DFT results

| compound | symmetry | case | functional | density of states within about 0.4 eV of the Fermi level [states/eV per atom] |
|---|---|---|---|---|
| Au3Cu2Ge | P4/mmm | Pb substituting for Ge, 1 in 4 | PBEsol | 0.316 |